Simulation summary

We ran TASK on tetragonal Ba2ScAgO4 (space group P4/mmm) and found that its computed smallest direct gap is 3.450 eV. We ran BEEF-vdW on tetragonal WNi6Sn (space group P4/mmm) and found that its formation energy is -0.1 eV/atom.